Calculated properties

Experiment gives GaN (wurtzite, P63mc) a band gap of 3.42 eV (300 K). Calculations on gallium mononitride [R3̄m, No. 166] with HSE06@PBE yield a calculated band gap of 1.73 eV.
Calculations on a thin (101̄0)-oriented layer of palladium ditelluride (ca. 10 Å thick) with LDA yield a calculated band gap of 0.00 eV.